Calculated properties

Calculations on the band of the antisymmetric Si-O stretch of O bonded to two Si (one mode per cell) at the reacting site after the step O-H* + SiMe3(NMe2) → O-SiMe3* + HNMe2 on fully OH-passivated Si(111) (one group on each first-layer atom) (1.2 nm² supercell) with GGA-PBEsol (remark: not checked against measurements; an idealized termination; the product may have lower forms) yield an I$_{IR}$ per cell (E ⊥ surface) of 270 km/mol.
Calculations on the band of the twist of CH2 bonded to C and N (mixed with the rock of CH3 bonded to C; wag of CH2 bonded to C and N; 6 modes per cell) at the reacting site after the step O-H* + Hf(NEt2)4 → O-Hf(NEt2)3* + HNEt2 on α-cristobalite SiO2(101) with 4.9 single silanols per nm² (1.6 nm² cell) with GGA-PBEsol (remark: not checked against measurements; the product may have lower forms; rough, from few k-points) yield an IR intensity per cell summed over both in-plane directions of 37 km/mol.
Calculations on the band of the antisymmetric La-F stretch of F bonded to three La (mixed with the antisymmetric La-F stretch of F bonded to four La; La-F stretch of F bonded to three La; 4 modes per cell) on fluorinated hexagonal La2O3(0001), with 15.0 F per nm² (1.2 nm² cell) with GGA-PBEsol (remark: not checked against measurements; one of several forms of this termination; less sure, as it couples to atoms that were held; rough, from few k-points) yield an IR intensity per cell summed over both in-plane directions of 470 km/mol.
With r²SCAN+rVV10, we obtain for the band of the C-C stretch of CH3 bonded to C (mixed with the N-C stretch of CH2 bonded to C and N; the 3rd highest in wavenumber of 3 such; one mode per cell) at the reacting site after the step Hf(NEtMe)4 → Hf(NEtMe)3* + NEtMe* on pristine Ge(100) in the p(2×2) asymmetric-dimer structure (1.3 nm² supercell) (remark: not checked against measurements; the product may have lower forms) an I$_{IR}$ per cell (E ⊥ surface) of 2.0 km/mol.
With r²SCAN+rVV10, we obtain for the band of the O-H stretch of weakly hydrogen-bonded OH bonded to Ga and In (one mode per cell) at the reacting site before the step O-H* + O-Si(SiCl3)Cl2* → (O)2Si(SiCl3)Cl* + HCl (earlier: Si2Cl6 binds at O-H and loses Cl as HCl; SiCl3 = trichlorosilyl) on a-InGaZnO$_{4}$ terminated by OH at an areal density of 6.9 nm⁻² (1.2 nm² supercell) (remark: not checked against measurements; one small patch, and a learned potential made the glass) an I$_{IR}$ per cell (E ⊥ surface) of 53 km/mol.
With r²SCAN+rVV10, we obtain for the band of the Mo-F stretch of F bonded to Al and Mo (mixed with the Al-F stretch of F bonded to Al and Mo; the highest in wavenumber of 3 such; one mode per cell) at the reacting site after the step MoF6 → MoF5* + F* on pristine Al(111) slab (1.1 nm² supercell) (remark: not checked against measurements; the product may have lower forms) an I$_{IR}$ per cell (E ⊥ surface) of 0.0 km/mol.
Calculations on the band of the C-H stretch of CH3 bonded to C (the lower in wavenumber of 2 such; one mode per cell) at the reacting site after the step AlMe2(OiPr) → AlMe(OiPr)* + Me* on pristine Ru(0001) slab (1.0 nm² supercell) with r²SCAN+rVV10 (remark: not checked against measurements; the product may have lower forms) yield an I$_{IR}$ per cell (E ⊥ surface) of 22 km/mol.
With GGA-PBEsol, we obtain for the band of the Hf-N stretch of N bonded to two C, Hf and Ir (mixed with the skeletal bend at N bonded to two C, Hf and Ir; one mode per cell) at the reacting site after the step Hf(NMe2)4 → Hf(NMe2)3* + NMe2* on bare Ir(111) (1.0 nm² cell) (remark: not checked against measurements; the product may have lower forms) an I$_{IR}$ per cell (E ⊥ surface) of 0.7 km/mol.
With rev-vdW-DF2, we obtain for the band of the Ga-C stretch of CH3 bonded to Ga (one mode per cell) at the reacting site after the step GaMe3 → GaMe2* + Me* on pristine Mo(110) slab (1.1 nm² supercell) (remark: not checked against measurements; the product may have lower forms) an I$_{IR}$ per cell (E ⊥ surface) of 5.4 km/mol.
Calculations on the band of the wag of NH2 bonded to Hf and Si (mixed with the twist of NH2 bonded to Hf and Si; one mode per cell) at the reacting site after the step N-H* + HfCl4 → N-HfCl3* + HCl on NH$_{2}$/NH-terminated β-Si$_{3}$N$_{4}$(10-10) (4.5 NH$_{2}$ nm⁻², 4.5 NH nm⁻²) (1.3 nm² supercell) with GGA-PBEsol (remark: not checked against measurements; the product may have lower forms; rough, from few k-points) yield an IR intensity per cell summed over both in-plane directions of 140 km/mol.
With r²SCAN+rVV10, we obtain for the band of the symmetric Si-C stretch of CH3 bonded to Si (one mode per cell) at the reacting site after the step SiMe3Cl → SiMe3* + Cl* on clean (-111) facet of m-HfO$_{2}$ (1.3 nm² supercell) (remark: not checked against measurements; the product may have lower forms) an I$_{IR}$ per cell (E ⊥ surface) of 0.3 km/mol.
With rev-vdW-DF2, we obtain for the band of the antisymmetric Al-N stretch of N bonded to three Al and Si (mixed with the skeletal bend at Al bonded to four N; the higher in wavenumber of 2 such; 2 modes per cell) at the reacting site after the step SiMe3(NMe2) → SiMe3* + NMe2* on pristine AlN(10-10) (0.9 nm² supercell) (remark: not checked against measurements; the product may have lower forms) an I$_{IR}$ per cell (E ⊥ surface) of 0.1 km/mol.
With GGA-PBEsol, we obtain for the band of the antisymmetric deformation of SiH3 bonded to O (mixed with the O-Si stretch of SiH3 bonded to O; 2 modes per cell) at the reacting site after the step O-H* + SiH3(NSi2H6) → O-SiH3* + disilazane on α-Al$_{2}$O$_{3}$(0001) (hydroxylated, bridging OH: 15.3 nm⁻²) (1.4 nm² supercell) (remark: not checked against measurements; the product may have lower forms) an I$_{IR}$ per cell (E ⊥ surface) of 1.3 km/mol.